1. YLu2F3Br6 (C2/m), +1% uniaxial strain along [001]: r²SCAN+D3(BJ) maximum first-shell F–neighbour separation r_max 2.155 Å, mean transverse strain ε_trans -0.400 %